DFT results

Q: What does PBE+D3 give for a (010)-oriented InGaAlSb$_3$ surface (space group Cm, no. 8) (19.9 Å film) (remark: doubtful: it includes the strain energy of another functional's geometry)?
A: The surface energy per unit area is 0.59 J/m^2.

Q: What does DFT-PBEsol give for a (110)-oriented LaO surface (space group Fm$\bar{3}$m, no. 225) (5.4 Å film)?
A: The surface energy per unit area is 1.51 J/m^2.